DFT results

crystal; space group; theory; result
monoclinic Sr6TeSe5; C2/m; r²SCAN+rVV10; "bulk modulus divided by modulus of rigidity 1.52; longitudinal speed of sound 4.26 km s⁻¹; transverse elastic wave velocity vt 2.52 km s⁻¹; average sound speed v_avg 2.79 km s⁻¹; T_Debye 263 K; lower limit of lattice thermal conductivity 0.52 W m⁻¹ K⁻¹"
Li4ScCrO6; C2; r²SCAN+U shifted to the HSE06 gap; "refractive index n for 589 nm light polarised at 39° to the c axis 2.32; b-axis refractive index at 589 nm 2.58; index of refraction at 20° to the a-axis for a wavelength of 589 nm 2.86"